Calculated properties

Compound & Space group & Method & Result \\
\hline
orthorhombic AlK2P2Rb & #72 & r2SCAN+rVV10 & mean Bader atomic volume of rubidium 29.4 Å³; mean Bader atomic volume of potassium 24.9 Å³; mean Bader atomic volume of aluminum 7.0 Å³; mean Bader atomic volume of phosphorus 45.9 Å³ \\
Ba3CrTi2O9 & C2/m & r2SCAN+U shifted to the HSE06 gap & refractive index at 589 nm for light polarized at 35° to a 2.37; index of refraction at 589 nm for light polarized 35° from the c-axis 2.62; index of refraction for b-polarized light (589 nm) 2.69 \\
RhH (rhodium monohydride) & Fm$\bar{3}$m & DFT-r2SCAN & imaginary dielectric function ε$_{2}$ (interband only) at 3 eV 12; imaginary dielectric function ε$_{2}$ (interband only) at 5 eV 4.2 \\
BeZnSi$_{2}$As$_{4}$ & I$\bar{4}$ & DFT-r2SCAN & absolute value of the nuclear quadrupole coupling constant of zinc 0.157 MHz; max. NQR freq. (Zn) 0.047 MHz; electric field gradient (EFG) V$_{zz}$ at arsenic nuclei -15.6 ×10²¹ V/m²; electric field gradient asymmetry η at the arsenic nucleus 0.79; absolute value of the nuclear quadrupole coupling constant of arsenic 117 MHz; max. NQR freq. (As) 64.6 MHz \\
MgCoGa$_{5}$ & P4/mmm & DFT-r2SCAN & PDOS(E$_{F}$) of cobalt 3d orbitals per eV per atom of Co 0.86; PDOS(E$_{F}$) of gallium 4s orbitals per eV per atom of Ga 0.092; PDOS(E$_{F}$) of gallium 4p orbitals per eV per atom of Ga 0.26 \\
Sc$_{3}$CoNi$_{8}$ & R3m & DFT-r2SCAN & theoretical electronic band gap 0.00 eV \\
CaTeO$_{3}$ (calcium tellurite) & P2$_{1}$ & DFT-r2SCAN & bulk modulus B$_{0}$ 30 GPa \\
Y$_{4}$NiAl & F$\bar{4}$3m & DFT-r2SCAN & absorption cross section per unit volume of a small sphere in water from 400 to 700 nm 16 μm²/μm³; absorption cross section per unit volume of a small sphere in water from 700 to 1350 nm 5.8 μm²/μm³ \\